Simulation summary

Q: What does PBEsol give for monoclinic Y2ZrC2N (C2/m, monoclinic)?
A: The D(E) averaged from about 0.4 eV below to about 0.4 eV above EF is 0.403 states/eV per atom, the G_Hill is 107.9 GPa, the E_Hill is 267.9 GPa, the maximum zone-centre vibrational frequency of the computational cell is 577.1 cm^-1, the mixing energy relative to Y2ZrN3 and Y2ZrC3 in the P-3m1 structure is 1.092 meV per atom and the Poisson's ratio νH in the Hill approximation is 0.241.

Q: What does PBEsol give for Sn2Pb4SiO8 (I-4m2)?
A: The average high-frequency dielectric constant is 5.492, the isotropically averaged refractive index n(λ → ∞) is 2.344 and the optical birefringence (extraordinary minus ordinary) is -0.029.

Task: estimate the r2SCAN result for rhombohedral AgBiO2 (R-3m, rhombohedral).
Answer: crystal density 7.883 g/cm³, average nearest-neighbor distance 2.142 Å, lattice constant a 3.651 Å, length of lattice vector c 19.09 Å and min. NN distance for Bi 2.389 Å

Task: estimate the TM result for orthorhombic La5Ga (Cmmm, orthorhombic) (remark: doubtful: it includes the strain energy of another functional's geometry).
Answer: formation enthalpy -0.14 eV/atom